According to r2SCAN+rVV10, Li3H2 [P-3m1, No. 164] has a crystal density of 0.75 g/cm³, an E_compound − E_competing phases of 38 meV per atom, a cohesive energy (E_coh) of 2.25 eV atom⁻¹ and an electronic density of states at the Fermi level N(EF) of 0.10 per eV per atom.

According to r2SCAN+D4, As8O13 [R3m, No. 160] has a crystal density of 4.01 g/cm³ and an E_compound − E_competing phases of 22 meV per atom.

According to r2SCAN+rVV10, RbBr3 [Pnma] has a crystal density of 3.97 g/cm³, an E_compound − E_competing phases of -47 meV per atom and a cohesive energy (E_coh) of 2.38 eV atom⁻¹.

According to r2SCAN+rVV10, matlockite-type CaIF has a crystal density of 4.31 g/cm³, an E_compound − E_competing phases of -16 meV per atom and a cohesive energy (E_coh) of 4.60 eV atom⁻¹.

According to DFT (r2SCAN), CaNi2GeP [I4mm, No. 107] has a crystal density of 5.69 g/cm³, an E_compound − E_competing phases of -8 meV per atom, a cohesive energy (E_coh) of 4.48 eV atom⁻¹ and an electronic density of states at the Fermi level N(EF) of 0.59 per eV per atom.

At the r2SCAN+rVV10 level, Li4CaSn4Te7 [P3m1, No. 156] shows a crystal density of 5.23 g/cm³, an E_compound − E_competing phases of 19 meV per atom and a cohesive energy (E_coh) of 3.31 eV atom⁻¹.

At the r2SCAN+rVV10 level, As2O2S [Pmn21] shows a crystal density of 3.81 g/cm³, an E_compound − E_competing phases of 61 meV per atom and a cohesive energy (E_coh) of 3.84 eV atom⁻¹.

At the DFT (r2SCAN) level, BeTiO3 [C2/m, No. 12] shows a crystal density of 3.84 g/cm³, an E_compound − E_competing phases of 76 meV per atom and a cohesive energy (E_coh) of 6.51 eV atom⁻¹.

According to DFT (r2SCAN), YbRu2Ge2 [I4/mmm, No. 139] has a crystal density of 9.76 g/cm³, an E_compound − E_competing phases of -89 meV per atom, a cohesive energy (E_coh) of 5.09 eV atom⁻¹ and an electronic density of states at the Fermi level N(EF) of 1.15 per eV per atom.

According to DFT (r2SCAN), B2 ZrPd has a crystal density of 8.82 g/cm³, a cohesive energy (E_coh) of 5.46 eV atom⁻¹ and an electronic density of states at the Fermi level N(EF) of 1.088 per eV per atom.

According to r2SCAN+rVV10, LiSc(CN2)2 [P2/m, No. 10] has a crystal density of 2.46 g/cm³, an E_compound − E_competing phases of -9 meV per atom and a cohesive energy (E_coh) of 5.92 eV atom⁻¹.

At the DFT (PBE) level, Tl3SbS3 [R3m, No. 160] shows a crystal density of 6.55 g/cm³, an E_compound − E_competing phases of 49 meV per atom and a cohesive energy (E_coh) of 2.86 eV atom⁻¹.

According to r2SCAN+rVV10, Cd2Cl3 [C2/m, No. 12] has a crystal density of 3.97 g/cm³, an E_compound − E_competing phases of 53 meV per atom and a cohesive energy (E_coh) of 2.55 eV atom⁻¹.

According to PBE+D3, (NO2)BrF6 [R-3, No. 148] has a crystal density of 2.72 g/cm³.

According to DFT (r2SCAN), PtCuSi [F-43m] has a crystal density of 10.17 g/cm³ and an electronic density of states at the Fermi level N(EF) of 0.417 per eV per atom.

According to DFT (r2SCAN), La4Pt2Au [C2/c, No. 15] has a crystal density of 9.46 g/cm³, an E_compound − E_competing phases of 40 meV per atom, a cohesive energy (E_coh) of 5.33 eV atom⁻¹ and an electronic density of states at the Fermi level N(EF) of 0.94 per eV per atom.